With harmonic transition-state theory on RPBE//rev-vdW-DF2, we obtain for the reaction MoH2Cp2* → MoH2(cyclo[CCHCHCHCH])(Cp)* + H* on Mo(110) precovered with 11.4 NH per nm² (1.75 nm² cell) (remark: the layer rearranges into a higher form than its reference, and a lower one may exist; the barrier may be too low, as DFT didn't follow the whole path; may be too fast, as any rise to the separated fragments isn't counted) a log10 of the reaction probability per collision from the gas (300 °C, if the layer doesn't block it) of -31.8. Calculations on the reaction Ru(EtCp)(dmpd)* → Ru(CH3C(CH)CHC(CH2)CH3)(EtCp)* + H* on Ru(0001) precovered with 7.5 NH per nm² (1.59 nm² cell, dmpd: 2,4-dimethylpentadienyl) with harmonic transition-state theory on r2SCAN+rVV10//rev-vdW-DF2 (remark: the same calculation in rev-vdW-DF2 missed its lab check on clean surfaces' barriers; any barrier to entering the layer is left out; may be too fast, as any rise to the separated fragments isn't counted) yield a log10 of the reaction probability per collision from the gas (300 °C, if the layer doesn't block it) of 0.0.